When a shorted capacitor of tetragonal (P4mm) BaTiO3 (001) between RuO2-ended SrRuO3(001) electrodes (17 cation planes thick, ending in BaO, at -2% biaxial strain, cubic perovskite SrRuO3 strained to fit the film, abrupt single-domain model) is calculated with LDA on r²SCAN+rVV10 geometries (remark: the same calculation in r2SCAN+rVV10 missed its lab check; sensitive to spin; carriers spilled into the film in r2SCAN+rVV10, so barriers and fields reflect a pinned band edge, not the interface; includes any change in the interface's bonding), the ferroelectric modulation of the electron barrier height (polarisation away from minus towards the electrode) is 1.16 eV.
When a parallel-plate capacitor of wurtzite-type Al$_{0.75}$Y$_{0.25}$N(0001) with both Cu(111) plates grounded (8 cation planes thick, ordered alloy with zigzag chains of the rarer cation, fcc Cu strained to fit the film, abrupt single-domain model) is calculated with RPBE on r²SCAN+rVV10 geometries (remark: the same calculation in r2SCAN+rVV10 missed its lab check; includes any change in the interface's bonding), the ferroelectric modulation of the electron barrier height (polarisation away from minus towards the electrode) is -0.10 eV.
We ran r²SCAN+rVV10 on a short-circuited MoN(0001)/Hf$_{0.5}$Zr$_{0.5}$O$_{2}$(111)/MoN(0001) capacitor with a polar Pca2_1 film and N-terminated electrodes (6 cation planes thick, ordered alloy, NiAs-type MoN strained to fit the film, abrupt single-domain model, polarization counted from cubic fluorite) (remark: this method missed its lab check; the electrode is strained by up to 5.4%; an electrode reconstructed; includes any change in the interface's bonding) and found that its ferroelectric modulation of the electron barrier height (polarisation away from minus towards the electrode) is 0.28 eV, its Δφ$_{Bn}$ on switching P from pointing toward the electrode to pointing away from it, scaled to the thick-film limit is 0.35 eV and its effective screening length of the metal–ferroelectric interface is 0.048 Å.
We ran r²SCAN+rVV10 on a short-circuited VN(111)/ZrO$_{2}$(001)/VN(111) capacitor with a polar Pca2_1 film and N-terminated electrodes (8 cation planes thick, rock-salt VN strained to fit the film, abrupt single-domain model, polarization counted from cubic fluorite) (remark: this method missed its lab check; the electrode is strained by up to 5.0%; an electrode reconstructed; includes any change in the interface's bonding) and found that its ferroelectric modulation of the electron barrier height (polarisation away from minus towards the electrode) is -0.49 eV, its Δφ$_{Bn}$ on switching P from pointing toward the electrode to pointing away from it, scaled to the thick-film limit is -0.41 eV and its effective screening length of the metal–ferroelectric interface is -0.034 Å.
We ran TASK on r²SCAN+rVV10 geometries on a shorted capacitor of wurtzite AlN (0001) between Zr(0001) electrodes (8 cation planes thick, hcp Zr strained to fit the film, single domain) (remark: the same calculation in r2SCAN+rVV10 missed its lab check; an electrode reconstructed; an interface reacted; includes any change in the interface's bonding) and found that its ferroelectric modulation of the electron barrier height (polarisation away from minus towards the electrode) is -0.59 eV.
When an MFM capacitor at V = 0 (film: Pca21 Hf$_{0.5}$Zr$_{0.5}$O$_{2}$ (001), both electrodes: Mo (110)) (8 cation planes thick, ordered alloy, bcc Mo strained to fit the film, abrupt single-domain model, polarization counted from cubic fluorite, with 1/2 O added for each outermost cation at its top interface, at the bottom electrode) is calculated with r²SCAN+rVV10 (remark: this method missed its lab check; includes any change in the interface's bonding), the ferroelectric modulation of the electron barrier height (polarisation away from minus towards the electrode) is 0.21 eV, the Δφ$_{Bn}$ on switching P from pointing toward the electrode to pointing away from it, scaled to the thick-film limit is 0.21 eV and the effective screening length of the metal–ferroelectric interface is 0.017 Å.
When a shorted capacitor of wurtzite Al0.67Sc0.33N (0001) between Pt(111) electrodes (8 cation planes thick, ordered alloy with zigzag chains of the rarer cation, fcc Pt strained to fit the film, single domain, with 1 N added for each outermost cation at its top interface, at the top electrode) is calculated with PBEsol with a finer k-mesh on r²SCAN+rVV10 geometries (remark: the same calculation in r2SCAN+rVV10 missed its lab check; an interface reacted; includes any change in the interface's bonding), the ferroelectric modulation of the electron barrier height (polarisation away from minus towards the electrode) is 0.44 eV.
We ran PBEsol on r²SCAN+rVV10 geometries on an MFM capacitor at V = 0 (film: Pca21 Hf$_{0.5}$Zr$_{0.5}$O$_{2}$ (111), both electrodes: Ru (0001)) (6 cation planes thick, ordered alloy, hcp Ru strained to fit the film, abrupt single-domain model, polarization counted from cubic fluorite, with 1/2 O added and 1/2 H added for each outermost cation at its top interface, at the bottom electrode) (remark: the same calculation in r2SCAN+rVV10 missed its lab check; includes any change in the interface's bonding) and found that its ferroelectric modulation of the electron barrier height (polarisation away from minus towards the electrode) is -0.09 eV.
When an MFM capacitor at V = 0 (film: Pca21 HfO$_{2}$ (001), both electrodes: W (110)) (6 cation planes thick, bcc W strained to fit the film, abrupt single-domain model, polarization counted from cubic fluorite) is calculated with LDA on r²SCAN+rVV10 geometries (remark: the same calculation in r2SCAN+rVV10 missed its lab check; the film is so thin that its interfaces distort its middle; includes any change in the interface's bonding), the ferroelectric modulation of the electron barrier height (polarisation away from minus towards the electrode) is -0.23 eV.
When a shorted capacitor of polar (Pca21) ZrO2 (001) between CoAl(110) electrodes (8 cation planes thick, CsCl-type CoAl strained to fit the film, abrupt single-domain model, polarization counted from cubic fluorite) is calculated with spin-polarized r²SCAN+rVV10 on geometries relaxed without spin (remark: the same calculation in r2SCAN+rVV10 missed its lab check; the electrode is strained by up to 6.5%; sensitive to spin; includes any change in the interface's bonding), the ferroelectric modulation of the electron barrier height (polarisation away from minus towards the electrode) is -0.88 eV.
We ran RPBE on r²SCAN+rVV10 geometries on a T-phase (P4mm) PbTiO$_{3}$ (001) layer between two grounded Pt (001) contacts (9 cation planes thick, ending in TiO2, fcc Pt strained to fit the film, abrupt single-domain model) (remark: the same calculation in r2SCAN+rVV10 missed its lab check; the film is so thin that its interfaces distort its middle; a band edge is near the Fermi level in r2SCAN+rVV10, so carriers may spill into the film; includes any change in the interface's bonding) and found that its ferroelectric modulation of the electron barrier height (polarisation away from minus towards the electrode) is 0.61 eV.
We ran RPBE on r²SCAN+rVV10 geometries on a parallel-plate capacitor of wurtzite-type Al$_{0.67}$Sc$_{0.33}$N(0001) with both Al(111) plates grounded (8 cation planes thick, ordered alloy with zigzag chains of the rarer cation, fcc Al strained to fit the film, abrupt single-domain model, with 2/3 N added for each outermost cation at its top interface, at the top electrode) (remark: the same calculation in r2SCAN+rVV10 missed its lab check; an electrode reconstructed; includes any change in the interface's bonding) and found that its ferroelectric modulation of the electron barrier height (polarisation away from minus towards the electrode) is 0.00 eV.
We ran r²SCAN+rVV10 on (0001)-oriented wurtzite AlN between short-circuited cobalt-terminated CoSi$_{2}$(001) electrodes (8 cation planes thick, fluorite-type CoSi2 strained to fit the film, abrupt single-domain model) (remark: this method missed its lab check; an electrode reconstructed; includes any change in the interface's bonding) and found that its ferroelectric modulation of the electron barrier height (polarisation away from minus towards the electrode) is 1.42 eV, its Δφ$_{Bn}$ on switching P from pointing toward the electrode to pointing away from it, scaled to the thick-film limit is 1.50 eV and its effective screening length of the metal–ferroelectric interface is 0.049 Å.
When a shorted capacitor of tetragonal (P4mm) BaTiO3 (001) between TiC(001) electrodes (17 cation planes thick, ending in TiO2, rock-salt TiC strained to fit the film, abrupt single-domain model) is calculated with PBEsol on r²SCAN+rVV10 geometries (remark: the same calculation in r2SCAN+rVV10 missed its lab check; the electrode is strained by up to 8.2%; carriers spilled into the film in r2SCAN+rVV10, so barriers and fields reflect a pinned band edge, not the interface; includes any change in the interface's bonding), the ferroelectric modulation of the electron barrier height (polarisation away from minus towards the electrode) is 0.72 eV.
When an MFM capacitor at V = 0 (film: Pca21 Hf$_{0.5}$Zr$_{0.5}$O$_{2}$ (001), both electrodes: Pd (111)) (8 cation planes thick, ordered alloy, fcc Pd strained to fit the film, abrupt single-domain model, polarization counted from cubic fluorite) is calculated with PBEsol with a finer k-mesh on r²SCAN+rVV10 geometries (remark: the same calculation in r2SCAN+rVV10 missed its lab check; the electrode is strained by up to 5.4%; includes any change in the interface's bonding), the ferroelectric modulation of the electron barrier height (polarisation away from minus towards the electrode) is -0.31 eV.
When WZ Al$_{0.86}$Sc$_{0.14}$N(0001) between (0001)-oriented ruthenium plates with no voltage across them (8 cation planes thick, ordered alloy with zigzag chains of the rarer cation, hcp Ru strained to fit the film, abrupt single-domain model) is calculated with PBEsol with a finer k-mesh on r²SCAN+rVV10 geometries (remark: the same calculation in r2SCAN+rVV10 missed its lab check; includes any change in the interface's bonding), the ferroelectric modulation of the electron barrier height (polarisation away from minus towards the electrode) is -0.31 eV.